PbCdAs₂ [Ama2]
functional: PBEsol
R at 589 nm: 37.08 %
refractive index at a wavelength of 589 nm: 3.177
extinction coefficient k at 589 nm: 1.659
refractive index at a wavelength of 193 nm: 0.953
extinction coefficient k at 193 nm: 2.108

Sb₂Se₂Te [R3m], +0.75% [112̄0]/[11̄00] shear strain
functional: PET-OMat-S+D3(BJ) (machine-learned potential)
strain energy: 0.129 meV/atom
τ: 0.194 GPa

TiW₂S₅Te [Cm], (001) biaxial strain, ε = +0.5%
functional: GFN1-xTB (tight binding)
remark: doubtful: it relaxed to a cell whose proportions differ from the given one's by over 8%
strain energy: 0.367 meV/atom
half-trace of the in-plane stress tensor (compression negative): 0.651 GPa

LaO₂ [Fm3̄m]
functional: PBEsol
remark: doubtful: the cell is unstable against strain in DFT
VRH shear modulus G: 23.79 GPa
Young's modulus E in the Hill approximation: 67.13 GPa
elastic stiffness c11: 133.7 GPa
elastic stiffness c12: 121.2 GPa
elastic stiffness c44: 52.95 GPa
ν (Hill average): 0.411

Zn2LaAuTe4 [P2/m], at 4 GPa
functional: PBEsol
calculated bandgap: 0.00 eV

GaIrRuCr [R3m], +2% uniaxial strain parallel to [11̄00]
functional: r2SCAN
length of lattice vector a: 4.298 angstrom
cell parameter along the c axis: 10.33 angstrom
mass density: 12.67 g/cm³
avg. NN distance r_NN: 2.582 angstrom
shortest Ru nearest-neighbour distance: 2.582 angstrom
longest center-to-vertex distance in the Ru coordination polyhedron: 2.643 angstrom

ZrTiFe2Ir2Si2 [P-4m2]
functional: r2SCAN
density of states within about 0.2 eV of the Fermi energy: 0.479 states/eV per atom

HgAgKS₂ [P1]
functional: PBEsol
V/N: 26.5 Å^3/atom

ScAgF₄ [P4/mmm]
functional: PET-MAD-S 1.6+D3(BJ) (machine-learned potential)
formation energy per atom: -3.21 eV atom⁻¹

CuNi₃Co₄ [P2/m], +1% uniaxial strain parallel to [010]
functional: EAM (force field)
V/N: 11.2 Å^3/atom

zirconium trisulfide [P2₁/m], +6.75% [001]/[010] shear strain
functional: r2SCAN+D3(BJ)
electron band mass: 0.75 m_0

BaAl2ZrO6 [P21/c], at 2.5 GPa
functional: r2SCAN
longest center-to-vertex distance in the Zr coordination polyhedron: 2.283 angstrom
volume strain ε_V: -1.878 %

W₄Nb₂C₃N₃ [P3m1]
functional: PET-OMat-S (machine-learned potential)
V/N: 10.8 Å^3/atom

PdScLiGe [P4̄3m]
functional: PBEsol
density of states within about 0.4 eV of the Fermi energy: 0.448 states/eV per atom
E − E(F4̄3m ordering): 251.4 meV/atom

Sr₃GeS [Pm3̄m]
functional: BEEF-vdW
remark: without LO-TO splitting
top zone-centre optical mode: 281 1/cm

RbUF6 [R-3]
functional: r2SCAN
remark: doubtful
VRH shear modulus G: 9.48 GPa
Young's modulus E in the Hill approximation: 23.92 GPa
elastic stiffness c11: 40.87 GPa
elastic stiffness c12: 12.04 GPa
elastic stiffness c13: 3.18 GPa
elastic stiffness c33: 34.17 GPa

PbS₂O₈ [C2/m]
functional: r2SCAN
remark: doubtful: it includes the strain energy of another functional's geometry
formation energy per atom: -1.17 eV atom⁻¹

AgNCO [R3m]
functional: OFR2
calculated bandgap: 1.61 eV

PdCo₃Te₈ [C2/m]
functional: OFR2
density of states within about 0.4 eV of the Fermi energy: 0.520 states/eV per atom

SnGeBi₄Te₈ [Cm], -1.5% uniaxial strain parallel to [010]
functional: HSE06@PBE
remark: doubtful: the k-points may have missed a band edge, or a crossing of bands
calculated min. direct gap: 0.254 eV

C₄H₆N₂Te₂Ge [Pmmn], at p = 3 GPa
functional: r2SCAN+D3(BJ)
softest optical mode frequency at q = 0 (negative if unstable): 30.06 1/cm

AgInS2 [Ama2]
functional: optPBE-vdW
calculated bandgap: 0.00 eV
experiment: AgInS2 (phase not stated): band gap 1.9 eV (300 K, thermal gap)

NbMo₂VO₈ [P2/m], (100) biaxial strain, ε = +1%
functional: r2SCAN
longest center-to-vertex distance in the O coordination polyhedron: 2.048 angstrom
strain along the (100) plane normal: -1.177 %

Sr₂Pd₄As₃Pb [P4̄m2], (110) biaxial strain, ε = -2.25%
functional: rVV10
remark: doubtful
strain energy: 5.921 meV/atom

AuBSe2 [I-42d]
functional: RPA@r2SCAN
remark: doubtful: it includes the strain energy of another functional's geometry
formation energy per atom: 0.01 eV atom⁻¹

C₂₀H₁₈F₂N₂O₄ [P1̄], at p = 1 GPa
functional: r2SCAN+D3(BJ)
remark: doubtful: the cell isn't fully relaxed
softest optical mode frequency at q = 0 (negative if unstable): 52.41 1/cm

BiLu₅Se₄ [Immm]
functional: PET-OMAD-S (machine-learned potential)
V/N: 23.4 Å^3/atom

Fe₆BP₂ [P6̄2m], NSP calculation
functional: r2SCAN-L
density of states within about 0.2 eV of the Fermi energy: 1.224 states/eV per atom

Sn₃Ta₂Te₁₀ [P3̄m1]
functional: rev-vdW-DF2
density of states within about 0.4 eV of the Fermi energy: 0.645 states/eV per atom

ZnMgSSe [R3m]
functional: SCAN
V/N: 22.5 Å^3/atom

AgRuF₆ [P3̄1c], at p = 5 GPa
functional: PBEsol
V/N: 12.6 Å^3/atom

Sn7Ge7Si2 [P3m1]
functional: LAK
remark: doubtful: it includes the strain energy of another functional's geometry
formation energy per atom: 0.11 eV atom⁻¹